| crystal | space group | case | method | average outward movement of the atoms coordinating the defect site [angstrom] | greatest distance moved by any host atom [angstrom] |
|---|---|---|---|---|---|
| RuNiCu2Al4 | Amm2, orthorhombic | neutral Ni on the Ru site (Ni(Ru)), supercell of 32 atoms | DFT (r2SCAN) | -0.010 | 0.043 |
| NiTaO4 | I41md | neutral Ta vacancy, 36-atom cell | DFT (PBEsol) | 0.115 | 0.179 |
| Li2AuGe | F-43m, cubic | neutral Li on the Au site (Li(Au)), supercell of 32 atoms | DFT (r2SCAN) | -0.008 | 0.042 |
| GaAl5P3Sb3 | Pmm2, orthorhombic | neutral Al vacancy (V(Al)) (next to 4 P), supercell of 24 atoms | DFT (r2SCAN) | 0.090 | 0.196 |
| CuCdAlS3 | Cm | neutral Al vacancy, 36-atom cell | DFT (r2SCAN) | -0.014 | 0.167 |
| RhCu7 | Fm-3m, cubic | neutral Rh on the Cu site (Rh(Cu)) (next to 10 Cu and 2 Rh), supercell of 32 atoms | DFT (r2SCAN) | 0.025 | 0.044 |
| SnSi2As4 | P-42m, tetragonal | neutral As vacancy (V(As)), supercell of 28 atoms | DFT (r2SCAN) | -0.434 | 1.345 |
| K2ZnF4 (potassium tetrafluorozincate) | I4/mmm, tetragonal | neutral Zn vacancy (V(Zn)), supercell of 35 atoms | DFT (r2SCAN) | 0.206 | 0.277 |
| PdNi3GeSi3 | R3, rhombohedral | neutral Ni vacancy (V(Ni)), supercell of 32 atoms | DFT (r2SCAN) | -0.038 | 0.210 |
| LaGaSe2 | Pmn21 | neutral La vacancy, 32-atom cell | DFT (r2SCAN) | -0.033 | 0.728 |
| MgLaSb2 | P4/nmm | neutral Sb vacancy (8-fold site), 64-atom cell | DFT (r2SCAN) | -0.009 | 0.070 |
| Sr2TaNbO6 | P4/mmm, tetragonal | neutral Ta vacancy (V(Ta)), supercell of 40 atoms | DFT (r2SCAN) | 0.141 | 0.345 |
| Cs2PtSSe | Imm2, orthorhombic | neutral S on the Se site (S(Se)), supercell of 35 atoms | DFT (r2SCAN) | -0.049 | 0.052 |
| WMo3Se6Te2 | P-6m2, hexagonal | neutral Se vacancy (V(Se)) (site 3 of 3), supercell of 36 atoms | r²SCAN+rVV10 | 0.016 | 0.111 |
| In3AsS2 | Immm, orthorhombic | neutral S vacancy (V(S)), supercell of 30 atoms | DFT (r2SCAN) | -0.258 | 0.818 |
| MgCu4Sn-type MgPrNi4 | - | neutral Mg vacancy (V(Mg)), supercell of 24 atoms | DFT (PBEsol) | -0.024 | 0.330 |